Simulation summary

* O vacancy near the amorphous HfO₂/amorphous In₂O₃ interface, 5.5 Å from interface 2 in a-HfO₂, coordinated by 4 Hf: HSE06 (remark: one site in one model) total spin moment in charge state +2 0.00 μ_B, shortest Hf···Hf separation across the vacancy, charge state +2 3.67 Å
* Cu (space group Fm-3m), in tension along [110], other stresses relaxed: r2SCAN d(Cu–Cu) (most elongated Cu–Cu bond, tensile strain ε = 0%) 2.527 Å, d(Cu–Cu) (most elongated Cu–Cu bond, tensile strain ε = 1%) 2.552 Å, d(Cu–Cu) (most elongated Cu–Cu bond, tensile strain ε = 2.5%) 2.590 Å, d(Cu–Cu) (most elongated Cu–Cu bond, tensile strain ε = 5%) 2.653 Å, d(Cu–Cu) (most elongated Cu–Cu bond, tensile strain ε = 6.2%) 2.685 Å, d(Cu–Cu) (most elongated Cu–Cu bond, tensile strain ε = 7.5%) 2.716 Å